r²SCAN gives AlRuNiY2 (space group #44) an energy of formation of -0.53 eV/atom.

r²SCAN predicts that Ca2Zn3Ga4Ge (space group P-4m2) has an energy of formation of -0.37 eV/atom.

r²SCAN gives Ni3LiGe (space group #63) an energy of formation of -0.23 eV/atom.

r²SCAN gives Th2CrN3 (space group #71) an energy of formation of -1.61 eV/atom.

r²SCAN predicts that Ti4C2BiSb (space group P-6m2) has an energy of formation of -0.69 eV/atom.

r²SCAN gives GaHf3CN (space group #164) an energy of formation of -1.18 eV/atom.

r²SCAN+rVV10 gives Ca2RuGa (space group R3m) an energy of formation of -0.21 eV/atom.

r²SCAN predicts that RuCr3N (space group #221) has an energy of formation of -0.15 eV/atom.